With r2SCAN with HSE06 band edges, we obtain for a C interstitial defect (C_i) in TiZrPb2O6 (R3m) (dopant-favourable growth limit, μ_C − μ_C(elemental) = -0.09 eV) (remark: a lower state may be missing; not checked against measurements) a formation energy with Fermi level in mid gap of 2.09 eV.

Calculations on a F interstitial defect (F_i) in rhombohedral Bi2Te3 (each chemical potential set to the energy per atom of the pure element) with r2SCAN+rVV10 with HSE06 band edges (remark: a lower state may be missing; not checked against measurements) yield a formation energy with Fermi level in mid gap of -2.27 eV and a most stable charge with Fermi level in mid gap of -1 e.

With rev-vdW-DF2 with HSE06 band edges, we obtain for Cr substituting for Ti (Cr_Ti) in rutile TiO2 (P42/mnm) (each chemical potential set to the energy per atom of the pure element) (remark: not checked against measurements) a formation energy with Fermi level in mid gap of 3.75 eV and a most stable charge with Fermi level in mid gap of -1 e.

With rev-vdW-DF2 with HSE06 band edges, we obtain for Au on Hf's site in HfZrO4 (Cmmm) (with the pure elements as reservoirs) (remark: not checked against measurements) a formation energy with Fermi level in mid gap of 11.08 eV and a most stable charge with Fermi level in mid gap of -1 e.